Simulation summary

We ran DFT-PBE on Pb2Fe2Lu (I4/mmm) and found that its D(E) averaged from about 0.2 eV below to about 0.2 eV above E_F is 0.685 states/eV per atom, its spin polarization P close to the Fermi level is -9.67 % and its largest atomic spin magnetic moment is 2.447 Bohr magnetons.
We ran DFT-PBEsol on PtMnTe2 (Pmma) (+1% uniaxial strain along [100]) and found that its D(E) averaged from about 0.2 eV below to about 0.2 eV above E_F is 0.683 states/eV per atom, its spin polarization P close to the Fermi level is -18.57 %, its largest atomic spin magnetic moment is 3.182 Bohr magnetons, its E(ε) − E(0) is 0.562 meV per atom and its uniaxial tensile stress (negative in compression) is 1.038 GPa.
When a 2D slab of VRe2S4Se2 (+4% biaxial strain in its plane) is calculated with rev-vdW-DF2, the D(E) averaged from about 0.2 eV below to about 0.2 eV above E_F is 0.336 states/eV per atom, the E(ε) − E(0) is 38.17 meV per atom and the average in-plane stress (tensile positive) is 4.938 N/m.
When ZnMnO2 (P3m1) is calculated with DFT-PBE, the D(E) averaged from about 0.2 eV below to about 0.2 eV above E_F is 0.093 states/eV per atom, the spin polarization P close to the Fermi level is 78.25 % and the largest atomic spin magnetic moment is 4.506 Bohr magnetons.
When a 2D slab of NiCuO4 is calculated with rVV10+U, the D(E) averaged from about 0.2 eV below to about 0.2 eV above E_F is 0.349 states/eV per atom, the spin polarization P close to the Fermi level is 91.92 % and the largest atomic spin magnetic moment is 0.402 Bohr magnetons.
When Pb2NCl (R-3m) (at 1 GPa) is calculated with DFT-PBE, the D(E) averaged from about 0.2 eV below to about 0.2 eV above E_F is 0.116 states/eV per atom.
When PdMnSi (P-62m) is calculated with DFT-PBEsol, the D(E) averaged from about 0.2 eV below to about 0.2 eV above E_F is 0.693 states/eV per atom, the spin polarization P close to the Fermi level is -26.01 % and the largest atomic spin magnetic moment is 2.430 Bohr magnetons.
We ran rev-vdW-DF2 on VMoS4 (P-6m2) (at 2 GPa) and found that its D(E) averaged from about 0.2 eV below to about 0.2 eV above E_F is 0.383 states/eV per atom, its spin polarization P close to the Fermi level is -31.77 % and its largest atomic spin magnetic moment is 0.583 Bohr magnetons.